compound & space group & case & theory & remark & result & experiment \\
\hline
Ti2ScNaO6 & Pmc21 & - & HSE06, of the electrons alone, at long wavelengths & - & birefringence 0.021; refractive index 2.226 & - \\
SnGeCl2F2 & P21 & - & r2SCAN+rVV10 & - & density 3.86 g/cm³; energy above competing phases 20 meV/atom; cohesive energy 3.70 eV/atom & - \\
molybdenum(VI) oxide & P21 & - & r2SCAN+D4 & - & density 4.38 g/cm³ & MoO3 (molybdite, Pnma): density = 4.72 g/cm³ \\
Sn2Ba3Te2 & R-3m & - & vdW-DF3-opt2 & - & volume 39 Å³/atom & - \\
YRa2SbO6 & Fm-3m & - & HSE06 & - & calculated least direct gap 5.33 eV & - \\
H3F6N & P1 & - & the Bethe-Salpeter equation for an X-ray absorption spectrum (on r2SCAN's bands) & - & cross-section at the first peak of the N K edge by the Bethe-Salpeter equation 24.202 Mb & - \\
BiLi2Se2Br & P-3m1 & pair: Br Se & PET-MAD, in a cluster expansion on structures that the potential relaxed and DFT didn't & or higher & temperature of full disorder by a learned potential's cluster expansion 4000 K & - \\
BaNb4O10 & Pmm2 & - & r2SCAN & - & volume 13 Å³/atom & - \\